Calculated properties

HSE06 predicts that the vacancy-tin pair (V_Ga–Sn_Ga) in zinc-blende gallium arsenide (charge -1, spin 1/2, about C1 symmetry, nucleus: As with 3 Ga at 2.42 to 2.45 Å, 3.65 Å from the atom with the most spin) (remark: probably depends on the cell's size; sensitive to the k-mesh) has a ⁷⁵As nuclear quadrupole coupling constant of -48.2 MHz, an asymmetry parameter η of 0.16, a ∫(ρ↑ − ρ↓) dV over the atom's Voronoi cell of 0.054 electrons, a s contribution to the site's PAW-sphere spin magnetisation of 0.005 electrons, an atomic p spin population ρp (PAW sphere) of 0.027 electrons and a d-projected spin magnetization within the atom's PAW sphere of 0.001 electrons.